First-principles data

[r2SCAN+rVV10] Ni₂AuIn₂ in P4/mbm, substitutional mercury on the indium site, 1 in 12: electronic density of states near the Fermi level (within about 0.4 eV) = 0.509 states/eV per atom
[LDA] La₁₂Y₃Sc in P4/mmm, neutral lanthanum self-interstitial, 32-atom cell: electronic density of states near the Fermi level (within about 0.4 eV) = 1.393 states/eV per atom
[r2SCAN+rVV10] SrMg₁₁Ni in C2/m, neutral magnesium vacancy (next to 12 Mg, 1 Ni and 1 Sr), 52-atom cell: electronic density of states near the Fermi level (within about 0.4 eV) = 0.515 states/eV per atom
[HSE06] BaPd2Al9 in P6/mmm, Pt substituting for Pd, 1 in 4: electronic density of states near the Fermi level (within about 0.4 eV) = 0.305 states/eV per atom
[SCAN+rVV10] Ta₂NbW₃ in Cmmm: electronic density of states near the Fermi level (within about 0.4 eV) = 0.697 states/eV per atom
[r2SCAN+SOC] Co₄AsSb₃ in Pmm2, substitutional bismuth on the arsenic site, 1 in 4: electronic density of states near the Fermi level (within about 0.4 eV) = 0.675 states/eV per atom
[r²SCAN] Au4CuSn3 in P-6m2, neutral Cu-on-Sn antisite (site 1 of 2), 32-atom cell: electronic density of states near the Fermi level (within about 0.4 eV) = 0.388 states/eV per atom
[WC] BaAg2Sb2 in Cmme, Sr substituting for Ba, 1 in 6: electronic density of states near the Fermi level (within about 0.4 eV) = 0.312 states/eV per atom
[PBEsol] Ti₈PdNi₃ in P4/mmm, neutral nickel vacancy (site 2 of 2), 48-atom cell: electronic density of states near the Fermi level (within about 0.4 eV) = 0.885 states/eV per atom
[r2SCAN+rVV10] Sc₆MoAs₂ in P6̄2m, substitutional lutetium on the scandium site (12-fold site), 1 in 18: electronic density of states near the Fermi level (within about 0.4 eV) = 0.657 states/eV per atom
[HSE06] Ti₇Bi in I4/mmm, substitutional manganese on the titanium site (next to 4 Bi and 8 Ti), 1 in 28: electronic density of states near the Fermi level (within about 0.4 eV) = 0.608 states/eV per atom, spin polarization near the Fermi level = 16.25 %, total spin moment ms of the cell = 4.518 μ_B, highest spin magnetic moment among all atomic sites = 4.351 μ_B
[r2SCAN+rVV10] Ge₂SbTeSe₂ in Pm: electronic density of states near the Fermi level (within about 0.4 eV) = 0.205 states/eV per atom, ΔH_mix relative to Ge₂SbSe₃ (P21/m) and Ge₂SbTe₃ (P21/m) = 15.00 meV atom⁻¹
[r²SCAN] RuPd2NiGe2 in P42/nmc: electronic density of states near the Fermi level (within about 0.4 eV) = 0.730 states/eV per atom
[PBEsol] Ca2RhIn3 in R-3m: electronic density of states near the Fermi level (within about 0.4 eV) = 0.529 states/eV per atom
[LAK] Hf₂Ta₂S₅Se₃ in P3m1: electronic density of states near the Fermi level (within about 0.4 eV) = 0.324 states/eV per atom
[TASK] NbV₂Mo₃Si₂ in C2: electronic density of states near the Fermi level (within about 0.4 eV) = 0.432 states/eV per atom
[HSE06] RhPdCu₆ in P4/mmm: electronic density of states near the Fermi level (within about 0.4 eV) = 0.362 states/eV per atom
[r2SCAN+SOC] Sr₈BiSb₅ in I4̄, neutral antimony vacancy (site 2 of 2), 28-atom cell: electronic density of states near the Fermi level (within about 0.4 eV) = 0.354 states/eV per atom
[r2SCAN+rVV10] PdAl in P213, Co substituting for Pd, 1 in 16: electronic density of states near the Fermi level (within about 0.4 eV) = 0.320 states/eV per atom
[r²SCAN] Zr₂Pd₃PtSi₄ in C222: electronic density of states near the Fermi level (within about 0.4 eV) = 0.493 states/eV per atom, ΔH_mix relative to ZrPt₂Si₂ (I4/mmm) and ZrPd₂Si₂ (I4/mmm) = -7.438 meV atom⁻¹
[HSE06] Cu₃AsS₄ in P4̄3m, substitutional tellurium on the sulfur site, 1 in 16: electronic density of states near the Fermi level (within about 0.4 eV) = 0.146 states/eV per atom
[WC] YPtAuIn in F4̄3m, neutral antisite yttrium on the platinum sublattice, 32-atom cell: electronic density of states near the Fermi level (within about 0.4 eV) = 0.494 states/eV per atom
[r²SCAN] Sc₃ZrO₆ in P2₁/m, neutral oxygen vacancy (site 2 of 6), 40-atom cell: electronic density of states near the Fermi level (within about 0.4 eV) = 0.105 states/eV per atom
[HSE06] PdNi₂Se₂ in C2/m: electronic density of states near the Fermi level (within about 0.4 eV) = 0.498 states/eV per atom
[r2SCAN+SOC] beta-W-type Nb₃In, substitutional gold on the indium site, 25% Au: electronic density of states near the Fermi level (within about 0.4 eV) = 1.179 states/eV per atom
[optB88-vdW] Rh₃Co₇ in P6̄m2: electronic density of states near the Fermi level (within about 0.4 eV) = 1.232 states/eV per atom, spin polarization near the Fermi level = -14.08 %, highest spin magnetic moment among all atomic sites = 1.719 μ_B
[PBEsol] NiTa₂S₆, neutral sulfur vacancy (next to 1 Ni) in a sheet, 27-atom cell: electronic density of states near the Fermi level (within about 0.4 eV) = 0.311 states/eV per atom, spin polarization near the Fermi level = 0.66 %, highest spin magnetic moment among all atomic sites = 0.160 μ_B
[r²SCAN] Y3PdZn2 in P4/mmm, neutral Pd vacancy, 24-atom cell: electronic density of states near the Fermi level (within about 0.4 eV) = 0.712 states/eV per atom
[LDA] TiCoPtAl in I4̄m2, substitutional vanadium on the titanium site, 1 in 8: electronic density of states near the Fermi level (within about 0.4 eV) = 0.699 states/eV per atom, spin polarization near the Fermi level = 6.57 %, total spin moment ms of the cell = 1.077 μ_B, highest spin magnetic moment among all atomic sites = 0.715 μ_B
[optPBE-vdW] HfZr3STe7 in P3m1, neutral Zr vacancy (site 2 of 3), 48-atom cell: electronic density of states near the Fermi level (within about 0.4 eV) = 0.376 states/eV per atom
[TM] Sr₂MoAlO₆ in Fm3̄m, neutral strontium vacancy, 40-atom cell: electronic density of states near the Fermi level (within about 0.4 eV) = 0.293 states/eV per atom, spin polarization near the Fermi level = 50.43 %, total spin moment ms of the cell = 1.971 μ_B, highest spin magnetic moment among all atomic sites = 0.421 μ_B
[HISS] TmH₃ in P6₃/mmc, substitutional titanium on the thulium site, 1 in 6: electronic density of states near the Fermi level (within about 0.4 eV) = 0.083 states/eV per atom, spin polarization near the Fermi level = 51.12 %, total spin moment ms of the cell = 10.53 μ_B, highest spin magnetic moment among all atomic sites = 1.966 μ_B